Simulation summary

| crystal | symmetry | functional | remark | result |
|---|---|---|---|---|
| Re2SbO6 | C2/c | HSE06 + SOC | - | intrinsic S at 300 K -5 μV/K; intrinsic S at 600 K -6 μV/K; intrinsic S at 900 K -4 μV/K |
| BiTe | P-3m1 | HSE06 + SOC | - | intrinsic S at 600 K 5 μV/K; intrinsic S at 900 K -34 μV/K |
| Bi3SbTe6 | R-3m | r2SCAN + SOC | The undoped crystal's own electrons and holes change the coefficient by 10 μV/K or more up to 10¹⁹ per cm³ at 300 K, up to 10²⁰ at 600 K and up to 10²⁰ at 900 K, and the second set's often at heavier doping and lower temperature too. Those values hang on the gap, and on giving electrons and holes the same relaxation time. r2SCAN usually makes a gap too narrow. HSE06 gives these bands a gap of 0.12 eV | intrinsic S at 900 K 12 μV/K |
| hexagonal GeSb2Te4 | R-3m | r2SCAN + SOC | The undoped crystal's own electrons and holes change the coefficient by 10 μV/K or more up to 10¹⁸ per cm³ at 300 K, up to 10¹⁹ at 600 K and up to 10²⁰ at 900 K, and the second set's often at heavier doping and lower temperature too. Those values hang on the gap, and on giving electrons and holes the same relaxation time. r2SCAN usually makes a gap too narrow. HSE06 gives these bands a gap of 0.21 eV | intrinsic Seebeck coefficient along the a axis at 600 K 33 μV/K; intrinsic Seebeck coefficient along the a axis at 900 K 18 μV/K |
| Ag3SnP7 | P21/m | r2SCAN + SOC | The undoped crystal's own electrons and holes change the coefficient by 10 μV/K or more up to 10¹⁸ per cm³ at 600 K and up to 10¹⁹ at 900 K, and the second set's often at heavier doping and lower temperature too. Those values hang on the gap, and on giving electrons and holes the same relaxation time. r2SCAN usually makes a gap too narrow. HSE06 gives these bands a gap of 1.09 eV | Seebeck coefficient S of the undoped material in its most conductive direction at 300 K 182 μV/K; intrinsic S at T = 300 K along the principal axis with the second-largest σ -921 μV/K |
| TlP5 | Pmc21 | r2SCAN + SOC | The undoped crystal's own electrons and holes change the coefficient by 10 μV/K or more up to 10¹⁸ per cm³ at 900 K, and the second set's often at heavier doping and lower temperature too. Those values hang on the gap, and on giving electrons and holes the same relaxation time. r2SCAN usually makes a gap too narrow. HSE06 gives these bands a gap of 1.67 eV | intrinsic Seebeck coefficient along the a axis at 600 K 327 μV/K; undoped thermopower at 600 K with ∇T along b -387 μV/K; intrinsic Seebeck coefficient along the c axis at 600 K -960 μV/K |
| W7MoSe16 | P-6m2 | HSE06 + SOC | - | intrinsic Seebeck coefficient along the a axis at 600 K 148 μV/K; intrinsic Seebeck coefficient along the a axis at 900 K 63 μV/K; intrinsic Seebeck coefficient along the c axis at 600 K -567 μV/K |
| Cs3Bi2Br9 | P-3m1 | r2SCAN + SOC | - | intrinsic Seebeck coefficient along the a axis at 900 K -553 μV/K; intrinsic Seebeck coefficient along the c axis at 900 K 438 μV/K |
| BaSrAuN | Cmcm | r2SCAN + SOC | The undoped crystal's own electrons and holes change the coefficient by 10 μV/K or more up to 10¹⁹ per cm³ at 300 K, up to 10²⁰ at 600 K and up to 10²¹ at 900 K, and the second set's often at heavier doping and lower temperature too. Those values, of which some even have their sign reversed, hang on the gap, and on giving electrons and holes the same relaxation time. r2SCAN usually makes a gap too narrow | intrinsic S at 300 K -19 μV/K |
| Ge3As2P | C2/m | r2SCAN + SOC | The undoped crystal's own electrons and holes change the coefficient by 10 μV/K or more up to 10¹⁸ per cm³ at 600 K and up to 10¹⁹ at 900 K, and the second set's often at heavier doping and lower temperature too. Those values hang on the gap, and on giving electrons and holes the same relaxation time. r2SCAN usually makes a gap too narrow. HSE06 gives these bands a gap of 0.98 eV | intrinsic S at 300 K 63 μV/K; intrinsic S at 600 K -26 μV/K |
| ordered Ga0.2Al0.8Sb | Imm2 | HSE06 + SOC | - | intrinsic S at 600 K -220 μV/K |
| HfGeTe | P4/nmm | HSE06 + SOC | - | intrinsic S at 300 K 2 μV/K; intrinsic S at 600 K 2 μV/K; intrinsic S at 900 K 4 μV/K |